C1 Cl2 La2 (P-3m1) by rVV10 → lowest optical phonon at the zone centre (negative if imaginary) -100.6 cm⁻¹
magnesium orthosilicate (Mg2SiO4) (P-3m1), -1.5% uniaxial strain along [1-100] by r²SCAN → median energy of the optical transitions 13.29 eV, energy relative to the unstrained cell 1.275 meV/atom, uniaxial stress, positive in tension -2.415 GPa